When CaYSeS [R3m] is calculated with PBEsol, the calculated energy band gap is 0.00 eV.